Computed values

compound & symmetry & case & functional & formation energy [eV per atom] \\
\hline
hexagonal Ag$_{2}$Ga & P$\bar{6}$2m, #189 & - & DFT (r2SCAN) & -0.01 \\
B1 yttrium monocarbide & - & - & DFT (r2SCAN) & -0.08 \\
triclinic Rb$_{7}$Na$_{4}$La$_{4}$AuF$_{24}$ & P1, #1 & non-spin-polarized & r2SCAN+U & -3.39 \\
monoclinic Ni2ZnB & C2/m & - & r2SCAN+rVV10 & -0.29 \\
cubic Zr$_{7}$Pd$_{16}$Ga$_{8}$Pb & Fm$\bar{3}$m, #225 & - & DFT (r2SCAN) & -0.68 \\
Li2CdTiO4 & I-42m & - & hybrid DFT (HSE06) & -2.29 \\
tetragonal Ru$_{2}$Pt & I4/mmm, #139 & - & r2SCAN+rVV10 & -0.02 \\
orthorhombic Au$_{2}$PbP$_{2}$ & Cmcm, #63 & - & DFT (r2SCAN) & -0.18 \\
orthorhombic cadmium pyroantimonate & Imma, #74 & - & hybrid DFT (HSE06) & -1.36 \\
orthorhombic Ti$_{2}$Ge$_{3}$ & Cmce, #64 & - & DFT (r2SCAN) & -0.41 \\
tetragonal ScNi$_{4}$Ge$_{2}$ & P4$_{2}$/mnm, #136 & - & DFT (r2SCAN) & -0.49 \\
ludwigite-type Ni$_{2}$CrO$_{2}$(BO$_{3}$) & - & - & r2SCAN+U & -2.01 \\
Ba2ThO4 & Pbam & - & DFT (r2SCAN) & -3.40 \\
2H-strontium nickelate & - & - & hybrid DFT (HSE06) & -1.72 \\
Hf3Ta2Ge3C & P63/mcm & - & DFT (r2SCAN) & -0.80 \\
triclinic Sr$_{5}$Ti$_{5}$O$_{13}$ & P$\bar{1}$, #2 & - & DFT (r2SCAN) & -3.23 \\